Compound; Symmetry; System; Method; Result
Tb2Ni2Sn; P4/mbm; (110) surface, ending in half a plane of Sn over Tb; r2SCAN meta-GGA; outward relaxation of surface Sn atoms relative to the slab center -0.13 Å
olivine Tm2ZnS4; -; (001) slab, Zn-terminated, with a half layer of S, S and 4 Tm beneath; r2SCAN meta-GGA; outward relaxation of surface Zn atoms relative to the slab center -0.35 Å
Na4MoO2N2; P-1; (011) surface, ending in Na over Na and N; r2SCAN meta-GGA; outward relaxation of surface Na atoms relative to the slab center -0.01 Å
Bi4Nb2O11; #2; (001) slab, terminated by a half layer of O, with O beneath; r2SCAN meta-GGA; outward relaxation of surface O atoms relative to the slab center 0.07 Å